First-principles data

Calculations on gaseous Ni(EtCp) (name: (ethylcyclopentadienyl)nickel) with G0W0@ωB97X-D3(BJ)//ωB97X-D3(BJ) (remark: not checked against measurements) yield a vertical ionization energy from occupied level 1 (counted from the HOMO, degenerate levels as one) of 6.6 eV, a vertical ionization energy from occupied level 2 (counted from the HOMO, degenerate levels as one) of 7.0 eV, a vertical ionization energy from occupied level 3 (counted from the HOMO, degenerate levels as one) of 7.4 eV, a vertical ionization energy from occupied level 4 (counted from the HOMO, degenerate levels as one) of 7.5 eV, a vertical ionization energy from occupied level 5 (counted from the HOMO, degenerate levels as one) of 7.8 eV and a vertical ionization energy from occupied level 6 (counted from the HOMO, degenerate levels as one) of 8.3 eV. Calculations on gaseous WO2H2 (name: dihydridodioxotungsten) with G0W0@ωB97X-D3(BJ)//ωB97X-D3(BJ) (remark: not checked against measurements) yield a vertical ionization energy from occupied level 1 (counted from the HOMO, degenerate levels as one) of 12.0 eV, a vertical ionization energy from occupied level 2 (counted from the HOMO, degenerate levels as one) of 12.2 eV, a vertical ionization energy from occupied level 3 (counted from the HOMO, degenerate levels as one) of 13.5 eV, a vertical ionization energy from occupied level 4 (counted from the HOMO, degenerate levels as one) of 13.8 eV, a vertical ionization energy from occupied level 5 (counted from the HOMO, degenerate levels as one) of 14.0 eV and a vertical ionization energy from occupied level 6 (counted from the HOMO, degenerate levels as one) of 14.1 eV. Calculations on gaseous CHCl=CHCl (name: (Z)-1,2-dichloroethylene) with G0W0@ωB97X-D3(BJ)//ωB97X-D3(BJ) yield a vertical ionization energy from occupied level 1 (counted from the HOMO, degenerate levels as one) of 9.9 eV, a vertical ionization energy from occupied level 2 (counted from the HOMO, degenerate levels as one) of 11.8 eV, a vertical ionization energy from occupied level 3 (counted from the HOMO, degenerate levels as one) of 12.1 eV, a vertical ionization energy from occupied level 4 (counted from the HOMO, degenerate levels as one) of 12.6 eV, a vertical ionization energy from occupied level 5 (counted from the HOMO, degenerate levels as one) of 14.0 eV and a vertical ionization energy from occupied level 6 (counted from the HOMO, degenerate levels as one) of 14.3 eV. Calculations on gaseous Cr(C6H6) (name: (benzene)chromium) with G0W0@ωB97X-D3(BJ)//ωB97X-D3(BJ) (remark: not checked against measurements) yield a vertical ionization energy from occupied level 1 (counted from the HOMO, degenerate levels as one) of 5.4 eV, a vertical ionization energy from occupied level 2 (counted from the HOMO, degenerate levels as one) of 6.5 eV, a vertical ionization energy from occupied level 3 (counted from the HOMO, degenerate levels as one) of 6.6 eV, a vertical ionization energy from occupied level 4 (counted from the HOMO, degenerate levels as one) of 10.1 eV, a vertical ionization energy from occupied level 5 (counted from the HOMO, degenerate levels as one) of 10.4 eV and a vertical ionization energy from occupied level 6 (counted from the HOMO, degenerate levels as one) of 13.0 eV. With G0W0@ωB97X-D3(BJ)//ωB97X-D3(BJ), we obtain for gaseous MoOCl(NMe2) (name: chloro(dimethylamido)oxomolybdenum) (remark: not checked against measurements; a ground state's spin is unsure) a vertical ionization energy from occupied level 1 (counted from the HOMO, degenerate levels as one) of 7.9 eV, a vertical ionization energy from occupied level 2 (counted from the HOMO, degenerate levels as one) of 8.7 eV, a vertical ionization energy from occupied level 3 (counted from the HOMO, degenerate levels as one) of 9.6 eV, a vertical ionization energy from occupied level 4 (counted from the HOMO, degenerate levels as one) of 10.2 eV, a vertical ionization energy from occupied level 5 (counted from the HOMO, degenerate levels as one) of 11.3 eV and a vertical ionization energy from occupied level 6 (counted from the HOMO, degenerate levels as one) of 11.3 eV. With G0W0@ωB97X-D3(BJ)//ωB97X-D3(BJ), we obtain for gaseous CoCp(CO)(OH2) (name: aqua(carbonyl)(cyclopentadienyl)cobalt) (remark: not checked against measurements; a ground state's spin is unsure) a vertical ionization energy from occupied level 1 (counted from the HOMO, degenerate levels as one) of 6.8 eV, a vertical ionization energy from occupied level 2 (counted from the HOMO, degenerate levels as one) of 7.0 eV, a vertical ionization energy from occupied level 3 (counted from the HOMO, degenerate levels as one) of 7.2 eV, a vertical ionization energy from occupied level 4 (counted from the HOMO, degenerate levels as one) of 7.4 eV, a vertical ionization energy from occupied level 5 (counted from the HOMO, degenerate levels as one) of 7.9 eV and a vertical ionization energy from occupied level 6 (counted from the HOMO, degenerate levels as one) of 8.1 eV. With G0W0@ωB97X-D3(BJ)//ωB97X-D3(BJ), we obtain for gaseous StBu (name: tert-butanethiyl radical) (remark: not checked against measurements) a vertical ionization energy from occupied level 1 (counted from the HOMO, degenerate levels as one) of 9.0 eV, a vertical ionization energy from occupied level 2 (counted from the HOMO, degenerate levels as one) of 9.4 eV, a vertical ionization energy from occupied level 3 (counted from the HOMO, degenerate levels as one) of 10.5 eV, a vertical ionization energy from occupied level 4 (counted from the HOMO, degenerate levels as one) of 11.4 eV, a vertical ionization energy from occupied level 5 (counted from the HOMO, degenerate levels as one) of 11.7 eV and a vertical ionization energy from occupied level 6 (counted from the HOMO, degenerate levels as one) of 12.4 eV. With G0W0@ωB97X-D3(BJ)//ωB97X-D3(BJ), we obtain for gaseous CI4 (name: tetraiodomethane) a vertical ionization energy from occupied level 1 (counted from the HOMO, degenerate levels as one) of 9.3 eV, a vertical ionization energy from occupied level 2 (counted from the HOMO, degenerate levels as one) of 10.0 eV, a vertical ionization energy from occupied level 3 (counted from the HOMO, degenerate levels as one) of 10.9 eV, a vertical ionization energy from occupied level 4 (counted from the HOMO, degenerate levels as one) of 13.8 eV and a vertical ionization energy from occupied level 5 (counted from the HOMO, degenerate levels as one) of 18.0 eV. Calculations on gaseous Rh(NMe2)3 (name: tris(dimethylamido)rhodium) with G0W0@ωB97X-D3(BJ)//ωB97X-D3(BJ) (remark: not checked against measurements) yield a vertical ionization energy from occupied level 1 (counted from the HOMO, degenerate levels as one) of 6.9 eV, a vertical ionization energy from occupied level 2 (counted from the HOMO, degenerate levels as one) of 7.3 eV, a vertical ionization energy from occupied level 3 (counted from the HOMO, degenerate levels as one) of 8.0 eV, a vertical ionization energy from occupied level 4 (counted from the HOMO, degenerate levels as one) of 8.8 eV, a vertical ionization energy from occupied level 5 (counted from the HOMO, degenerate levels as one) of 12.2 eV and a vertical ionization energy from occupied level 6 (counted from the HOMO, degenerate levels as one) of 12.2 eV. Calculations on gaseous AuMe(C2H4) (name: (ethylene)(methyl)gold) with G0W0@ωB97X-D3(BJ)//ωB97X-D3(BJ) (remark: not checked against measurements) yield a vertical ionization energy from occupied level 1 (counted from the HOMO, degenerate levels as one) of 8.7 eV, a vertical ionization energy from occupied level 2 (counted from the HOMO, degenerate levels as one) of 10.4 eV, a vertical ionization energy from occupied level 3 (counted from the HOMO, degenerate levels as one) of 10.4 eV, a vertical ionization energy from occupied level 4 (counted from the HOMO, degenerate levels as one) of 10.7 eV, a vertical ionization energy from occupied level 5 (counted from the HOMO, degenerate levels as one) of 10.7 eV and a vertical ionization energy from occupied level 6 (counted from the HOMO, degenerate levels as one) of 13.2 eV. With G0W0@ωB97X-D3(BJ)//ωB97X-D3(BJ), we obtain for gaseous Fe(CO)4(CNMe) (name: tetracarbonyl(methyl isocyanide)iron) (remark: not checked against measurements) a vertical ionization energy from occupied level 1 (counted from the HOMO, degenerate levels as one) of 7.5 eV, a vertical ionization energy from occupied level 2 (counted from the HOMO, degenerate levels as one) of 8.8 eV, a vertical ionization energy from occupied level 3 (counted from the HOMO, degenerate levels as one) of 13.2 eV, a vertical ionization energy from occupied level 4 (counted from the HOMO, degenerate levels as one) of 13.6 eV, a vertical ionization energy from occupied level 5 (counted from the HOMO, degenerate levels as one) of 14.1 eV and a vertical ionization energy from occupied level 6 (counted from the HOMO, degenerate levels as one) of 14.4 eV. With G0W0@ωB97X-D3(BJ)//ωB97X-D3(BJ), we obtain for gaseous CuCp(CO) (name: carbonyl(cyclopentadienyl)copper) (remark: not checked against measurements) a vertical ionization energy from occupied level 1 (counted from the HOMO, degenerate levels as one) of 8.0 eV, a vertical ionization energy from occupied level 2 (counted from the HOMO, degenerate levels as one) of 10.1 eV, a vertical ionization energy from occupied level 3 (counted from the HOMO, degenerate levels as one) of 10.6 eV, a vertical ionization energy from occupied level 4 (counted from the HOMO, degenerate levels as one) of 11.0 eV, a vertical ionization energy from occupied level 5 (counted from the HOMO, degenerate levels as one) of 12.9 eV and a vertical ionization energy from occupied level 6 (counted from the HOMO, degenerate levels as one) of 13.1 eV. Calculations on gaseous Fe(CO)3(N2) (name: tricarbonyl(dinitrogen)iron) with G0W0@ωB97X-D3(BJ)//ωB97X-D3(BJ) (remark: not checked against measurements) yield a vertical ionization energy from occupied level 1 (counted from the HOMO, degenerate levels as one) of 7.5 eV, a vertical ionization energy from occupied level 2 (counted from the HOMO, degenerate levels as one) of 7.7 eV, a vertical ionization energy from occupied level 3 (counted from the HOMO, degenerate levels as one) of 8.0 eV, a vertical ionization energy from occupied level 4 (counted from the HOMO, degenerate levels as one) of 8.6 eV, a vertical ionization energy from occupied level 5 (counted from the HOMO, degenerate levels as one) of 8.9 eV and a vertical ionization energy from occupied level 6 (counted from the HOMO, degenerate levels as one) of 14.3 eV. Calculations on gaseous Mo(iPr)Cl5 (name: pentachloro(isopropyl)molybdenum) with G0W0@ωB97X-D3(BJ)//ωB97X-D3(BJ) (remark: not checked against measurements) yield a vertical ionization energy from occupied level 1 (counted from the HOMO, degenerate levels as one) of 9.6 eV, a vertical ionization energy from occupied level 2 (counted from the HOMO, degenerate levels as one) of 10.3 eV, a vertical ionization energy from occupied level 3 (counted from the HOMO, degenerate levels as one) of 10.5 eV, a vertical ionization energy from occupied level 4 (counted from the HOMO, degenerate levels as one) of 10.9 eV, a vertical ionization energy from occupied level 5 (counted from the HOMO, degenerate levels as one) of 11.2 eV and a vertical ionization energy from occupied level 6 (counted from the HOMO, degenerate levels as one) of 11.9 eV. Calculations on gaseous POI (name: iodooxophosphorus) with G0W0@ωB97X-D3(BJ)//ωB97X-D3(BJ) yield a vertical ionization energy from occupied level 1 (counted from the HOMO, degenerate levels as one) of 10.2 eV, a vertical ionization energy from occupied level 2 (counted from the HOMO, degenerate levels as one) of 10.3 eV, a vertical ionization energy from occupied level 3 (counted from the HOMO, degenerate levels as one) of 10.5 eV, a vertical ionization energy from occupied level 4 (counted from the HOMO, degenerate levels as one) of 14.0 eV, a vertical ionization energy from occupied level 5 (counted from the HOMO, degenerate levels as one) of 14.5 eV and a vertical ionization energy from occupied level 6 (counted from the HOMO, degenerate levels as one) of 18.1 eV. Calculations on gaseous SiFBrI (name: bromofluoroiodosilyl radical) with G0W0@ωB97X-D3(BJ)//ωB97X-D3(BJ) (remark: not checked against measurements) yield a vertical ionization energy from occupied level 1 (counted from the HOMO, degenerate levels as one) of 9.1 eV, a vertical ionization energy from occupied level 2 (counted from the HOMO, degenerate levels as one) of 10.4 eV, a vertical ionization energy from occupied level 3 (counted from the HOMO, degenerate levels as one) of 10.7 eV, a vertical ionization energy from occupied level 4 (counted from the HOMO, degenerate levels as one) of 11.7 eV, a vertical ionization energy from occupied level 5 (counted from the HOMO, degenerate levels as one) of 12.1 eV and a vertical ionization energy from occupied level 6 (counted from the HOMO, degenerate levels as one) of 12.4 eV.